{"compound": "vacancy-ordered double perovskite PtRb2Br6", "space_group": "Fm-3m, No. 225", "system": "on the lattice of K2PtBr6", "method": "PBE", "wavenumber of the lowest-lying optical phonon at the Brillouin zone centre (negative if imaginary) [cm⁻¹]": 17.66, "birefringence (n_e − n_o)": 0.000}
{"compound": "InGaTe2", "space_group": "I4/mcm", "system": "+2.4% uniaxial strain along [001]", "method": "PBEsol", "wavenumber of the lowest-lying optical phonon at the Brillouin zone centre (negative if imaginary) [cm⁻¹]": -29.33}
{"compound": "AlB2", "space_group": "P6/mmm, No. 191", "method": "r2SCAN", "wavenumber of the lowest-lying optical phonon at the Brillouin zone centre (negative if imaginary) [cm⁻¹]": 302.6}
{"compound": "YLuO3", "space_group": "P3m1", "method": "PBE", "wavenumber of the lowest-lying optical phonon at the Brillouin zone centre (negative if imaginary) [cm⁻¹]": 116.6, "average ε_∞": 4.360, "directionally averaged long-wavelength refractive index": 2.088, "birefringence (n_e − n_o)": -0.043}
{"compound": "VMoTi2Si4", "space_group": "Pmm2, No. 25", "method": "PET-OMat-S (machine-learned potential)", "wavenumber of the lowest-lying optical phonon at the Brillouin zone centre (negative if imaginary) [cm⁻¹]": 125.4}
{"compound": "ordered ZnSe0.5Te0.5", "space_group": "P3m1, No. 156", "method": "PBE", "wavenumber of the lowest-lying optical phonon at the Brillouin zone centre (negative if imaginary) [cm⁻¹]": 44.85}
{"compound": "ordered Zr0.5Ti0.5O2", "space_group": "I-4m2, No. 119", "system": "-1% biaxial strain in the (001) plane", "method": "PBEsol", "wavenumber of the lowest-lying optical phonon at the Brillouin zone centre (negative if imaginary) [cm⁻¹]": -94.97}
{"compound": "GeSe", "system": "two-dimensional (2D) nanosheet", "method": "PBEsol", "wavenumber of the lowest-lying optical phonon at the Brillouin zone centre (negative if imaginary) [cm⁻¹]": 72.99}
{"compound": "CuBiSeO", "space_group": "P4/nmm, No. 129", "system": "at 4 GPa", "method": "LDA", "wavenumber of the lowest-lying optical phonon at the Brillouin zone centre (negative if imaginary) [cm⁻¹]": 65.92}
{"compound": "ferroelectric TaLiO3", "space_group": "R3c, No. 161", "system": "+0.75% biaxial strain in the (0001) plane", "method": "PET-MAD-S 1.6+D3(BJ) (machine-learned potential)", "wavenumber of the lowest-lying optical phonon at the Brillouin zone centre (negative if imaginary) [cm⁻¹]": 143.1}
{"compound": "TlSe-type InTlTe2", "method": "optB88-vdW", "wavenumber of the lowest-lying optical phonon at the Brillouin zone centre (negative if imaginary) [cm⁻¹]": 21.26}
{"compound": "NbScO4", "space_group": "P-4m2, No. 115", "method": "PBEsol", "wavenumber of the lowest-lying optical phonon at the Brillouin zone centre (negative if imaginary) [cm⁻¹]": -139.8, "average ε_∞": 6.863}